Simulation summary

Q: What does HSE give for a near-interface V_Ga at SiO₂/GaN(11̄00) (0.6 Å into the GaN from interface 2, at a site bonded to 3 N + 1 O, Fermi level at the VBM of GaN, against α-Ga) (remark: one site in one model; includes a wider rearrangement of the stack; the carrier is trapped on other atoms nearby; not converged with the cell's size; a hybrid's energy for a metal is a doubtful reference; not checked against measurements)?
A: The formation energy (charge +2) is 2.38 eV and the formation energy (charge +1) is 3.01 eV.

Q: What does r2SCAN-D4//ωB97X-D3(BJ) give for the gas-phase ligand exchange WBr5 + SiH2Cl2 → WBr4Cl + SiH2BrCl (remark: not checked against measurements; strong spin-orbit coupling is left out)?
A: The activation enthalpy at 298 K (from separated reactants, doublet path) is 61.5 kJ/mol.

Q: What does r²SCAN give for MgZnO₂ in space group Pmc2₁ doped to 2.6×10²¹ cm⁻³ with Sn on the Mg sublattice (12.5% of sites) (chemically ordered alloy, periodic neutral impurities, r2SCAN lattice of the undoped host, spin-orbit coupling neglected) (remark: not checked against measurements; the host is distorted throughout the cell)?
A: The shift of the valence band edge on doping (aligned at the host's cores) is -0.069 eV, the spectral weight kept by the valence band edge is 81 % and the share of the valence band edge on Sn is 0.1 %.

Q: What does non-spin-polarized r2SCAN+rVV10//rev-vdW-DF2 in VASP give for the reaction CH2NH* → CH2N* + H* on C54-TiSi2(131) (remark: the same calculation in rev-vdW-DF2 missed its lab check; these minima needn't be the lowest)?
A: The forward barrier from the local minimum just before the transition state is 1.236 eV and the reverse barrier from the local minimum just after the transition state is 0.530 eV.

Q: What does transition-state theory on HSE06-D3(BJ)//r2SCAN+rVV10 give for the reaction O-TaCl4* + H2 → O-TaHCl3* + HCl (co-reactant's ligand exchange; following O-H* + TaCl5 → O-TaCl4* + HCl; the grafted Ta is bonded to one O and one OH of the surface) on α-cristobalite SiO2(101) with 4.9 single silanols per nm² (1.63 nm² cell) (remark: r2SCAN+rVV10 missed its lab check on barriers; the products lie above the transition state)?
A: The log10 of the rate of crossing the barrier in s⁻¹ (from the gas at 1 Torr, per free site, 100 °C) is -10.7, the log10 of the rate of crossing the barrier in s⁻¹ (from the gas at 1 Torr, per free site, 200 °C) is -7.4, the log10 of the rate of crossing the barrier in s⁻¹ (from the gas at 1 Torr, per free site, 300 °C) is -5.3 and the log10 of the rate of crossing the barrier in s⁻¹ (from the gas at 1 Torr, per free site, 400 °C) is -3.8.

Q: What does rev-vdW-DF2//r2SCAN+rVV10 give for the removal of one surface atom as GaBr3(g) on GaN(101̄0) slab with 3.0 HBr per nm² adsorbed on its originally bare surface (0.99 nm² surface cell) (remark: not checked against measurements; an upper bound)?
A: The removal energy (at the easiest site found, with any ligands taken from the surface) is 7.63 eV.

Q: What does DD-RSH-CAM give for a Bi dopant on a Zn site in Zn₄SeS₃ [P4̄3m] (alloy with ordered site occupancies)?
A: The distance from the Bi atom to its nearest neighbour, S (charge +2) is 2.58 Å, the displacement of the Bi atom from the lattice site (charge +2) is 0.01 Å, the distance from the Bi atom to its nearest neighbour, Se (charge +1) is 2.66 Å, the displacement of the Bi atom from the lattice site (charge +1) is 0.15 Å, the distance from the Bi atom to its nearest neighbour, S (charge 0) is 2.66 Å and the displacement of the Bi atom from the lattice site (charge 0) is 0.64 Å.

Task: estimate the PBEsol on HSE06 geometries result for a substitutional B dopant next to a substitutional B dopant in diamond (carbon) (charge -1, spin 1/2, about D3d symmetry, nucleus: C with 4 C at 1.53 to 1.55 Å, 2.44 Å from the atom with the most spin, mean of 6 alike).
Answer: isotropic ¹³C hyperfine coupling a 16.1 MHz, axial ¹³C hyperfine coupling b (A∥ = a + 2b) 3.94 MHz and net spin on the atom (in its Voronoi cell) 0.029 electrons

Q: What does r2SCAN+rVV10 give for a surface W atom (bonded to H, 2 O and 10 W; 1.1 Å below the adsorbate-free surface's top heavy atom) beside the adsorbed product of the step NH3 → NH2* + H* (NH3 dissociates at a bond to H) on W(110)-(2×1)-O (θ = 1/2, 3-fold hollow sites) (adsorbate coverage of 0.88 per nm²) (remark: the product may have lower forms)?
A: The bond length W-H is 1.93 Å, the shortest bond length W-O is 2.04 Å, the longest bond length W-O is 2.10 Å, the shortest bond length W-W is 2.63 Å and the longest bond length W-W is 3.21 Å.

Q: What does rev-vdW-DF2//r2SCAN+rVV10 give for the reaction GeCl4(g) + H* → GeCl3* + HCl(g) (exchange with a surface group; the two bonds swap partners) at a surface Ge atom on H-terminated Ge(001)-(2×1) (2.56 nm² surface cell) (remark: not checked against measurements)?
A: The reaction energy (from the separated reactants to the separated products) is -0.55 eV.

Task: estimate the PBEsol on HSE06 geometries result for a Hg dopant on a Mg site in magnesium oxide (charge -1, spin 1/2, about Oh symmetry, nucleus: Mg with 6 O at 2.08 to 2.10 Å, 5.95 Å from the atom with the most spin, mean of 12 alike).
Answer: quadrupole coupling eQVzz/h of ²⁵Mg -0.75 MHz and net spin on the atom (in its Voronoi cell) 0.002 electrons

Q: What does PBEsol on HSE06 geometries give for a Co dopant on an Al site in aluminum nitride (charge -2, spin 1, about C1 symmetry, nucleus: N with 3 Al at 1.81 Å and 1 Co at 2.14 Å, 2.14 Å from the atom with the most spin)?
A: The isotropic ¹⁴N hyperfine coupling a is 2.88 MHz, the axial ¹⁴N hyperfine coupling b (A∥ = a + 2b) is 0.97 MHz, the quadrupole coupling eQVzz/h of ¹⁴N is 0.69 MHz and the net spin on the atom (in its Voronoi cell) is 0.024 electrons.